HfPtS₄ in No. 10 / PBE+D3(BJ) (remark: doubtful: the k-points may have missed a band edge, or a crossing of bands) / CBM effective mass 0.41 m0
AgInAsI in No. 160 / DFT (LDA) / frequency of the lowest Γ-point optical mode (negative values denote imaginary frequencies) 25.71 cm-1
Ta₆CN₂ in No. 162, ordering with P3̄1m symmetry, 67% of pairs unlike / DFT-r2SCAN / D(E) averaged from about 0.4 eV below to about 0.4 eV above EF 0.302 states/eV per atom / energy relative to the P312 ordering 21.82 meV per atom
AgVO₃ in No. 227 / DFT-PBE / hole eff. mass (directional harmonic avg.) 0.777 m0
Ca3SSe2 in P-6m2, P-6m2 order with 25% unlike pairs / GLLB-SC / computed energy gap 4.0 eV
BiSbTe3, sheet / GLLB-SC / hole eff. mass (directional harmonic avg.) 0.539 m0
RbBi2 in Fd-3m / DFT-PBEsol / bulk modulus K 32 GPa
NbAl12 in Im-3 / PET-OMat-S (machine-learned potential) / frequency of the lowest Γ-point optical mode (negative values denote imaginary frequencies) 125.0 cm-1
La2ScYO6 in P21/c / r2SCANh / computed lowest direct band-gap energy E_dir 5.873 eV
ZrO2 in Pca21, -3% biaxial strain in the (001) plane, other dimensions held / rigid-ion Morse (force field) / elastic strain energy 50.22 meV per atom / mean in-plane stress σ∥ (positive = tensile) -25.27 GPa
NaLiNb₂O₆ in No. 146, at 4 GPa / DFT-PBEsol / frequency of the lowest Γ-point optical mode (negative values denote imaginary frequencies) 130.8 cm-1 / mean clamped-ion dielectric constant 5.470 / polarization-averaged long-wavelength refractive index 2.339 / birefringence n∥ − n⊥ relative to the optic axis -0.041
Ga₂NSb in No. 115 / DFT-HSE06 / computed energy gap 0.0 eV